Computed values

We ran DFT (r2SCAN) on YGaF6 (Fm-3m) (+1% biaxial strain in the (001) plane) and found that its ρ is 3.333 g/cc, its average nearest-neighbor distance ⟨dNN⟩ is 1.928 Å, its minimum first-shell distance around Y is 2.167 Å, its longest Y–neighbour distance in the first coordination sphere is 2.193 Å and its out-of-plane strain ε⊥ for the (001) orientation is -0.191 %.
When NaScBi2O6 (R3) (-3% biaxial strain in the (0001) plane) is calculated with DFT (r2SCAN), the average volume per atom is 14 Å^3/atom.
We ran DFT (r2SCAN) on Cs2HgGeSe4 (I-4) and found that its average volume per atom is 35 Å^3/atom.
We ran MACE-MPA-0 (machine-learned potential) on Y2SiS (I41/amd) and found that its compression modulus is 77 GPa.
When ZrNbCN (Pmma) is calculated with PET-OMat-S (machine-learned potential), the lowest optical-branch frequency at the BZ center (negative for an imaginary mode) is 150.2 cm-1.
We ran r²SCAN+SOC on SrAuCuSi2 (I-4m2) and found that its ΔEf is -0.5 eV per atom.
We ran hybrid DFT (HSE06) on RbAuSeSO8 (P1) and found that its ΔEf is -1.0 eV per atom.
When MgZrAg (P63/mmc) is calculated with DFT (r2SCAN), the ΔEf is -0.1 eV per atom.
When antifluorite dimagnesium carbide (+2.25% biaxial strain in the (110) plane) is calculated with DFT-LDA, the average volume per atom is 13 Å^3/atom.
We ran DFT (r2SCAN) on YAu2Si2 (I4/mmm) and found that its elastic stiffness constant C33 is 203.7 GPa, its elastic stiffness constant C44 is 64.85 GPa, its VRH Poisson's ratio is 0.330, its longitudinal sound velocity vl (polycrystalline) is 4.455 km s⁻¹, its speed of sound (shear waves, polycrystal) is 2.247 km s⁻¹ and its elastic-constant Debye temperature TD is 284.3 K.
We ran hybrid DFT (HSE06) on strontium thioaluminate (I422) and found that its calculated bandgap energy is 4.9 eV.
We ran LDA+U on copper(III) fluoride (C2/m) (-2.4% biaxial strain in the (001) plane) and found that its net spin moment is 0.5 μ_B/atom.